Simulation summary

Task: estimate the r²SCAN result for Ca2GaGe (P21/m) (remark: metallic, and in good metals electrons carry most of the heat).
Answer: bulk over shear modulus 1.30, longitudinal sound speed 5.12 km/s, transverse sound speed 3.15 km/s, mean sound speed 3.48 km/s, Debye temperature 352 K and minimum lattice thermal conductivity 0.74 W/(m K)

Task: estimate the r²SCAN result for monoclinic Eu2Zn2P3 (C2/m, No. 12) (remark: metallic, and in good metals electrons carry most of the heat).
Answer: bulk over shear modulus 1.45, longitudinal sound speed 4.59 km/s, transverse sound speed 2.75 km/s, mean sound speed 3.04 km/s, Debye temperature 330 K and minimum lattice thermal conductivity 0.74 W/(m K)

Q: What does r²SCAN give for orthorhombic Ba3Au2Al2 (Immm, No. 71) (remark: metallic, and in good metals electrons carry most of the heat)?
A: The bulk over shear modulus is 3.85, the longitudinal sound speed is 2.76 km/s, the transverse sound speed is 1.21 km/s, the mean sound speed is 1.37 km/s, the Debye temperature is 128 K and the minimum lattice thermal conductivity is 0.28 W/(m K).

Q: What does r²SCAN give for tetragonal Sc2Co6B (I4/mmm, No. 139) (remark: metallic, and in good metals electrons carry most of the heat)?
A: The bulk over shear modulus is 2.40, the longitudinal sound speed is 5.87 km/s, the transverse sound speed is 3.04 km/s, the mean sound speed is 3.40 km/s, the Debye temperature is 444 K and the minimum lattice thermal conductivity is 1.3 W/(m K).